AgCd2InS4 (space group Pmn21); r2SCAN+rVV10; ΔHf: -0.67 eV/atom
Ba1 Cr1 Na3 O12 Re1 W2 (space group P2/c, No. 13); r2SCAN+U; density ρ: 7.15 g/cm^3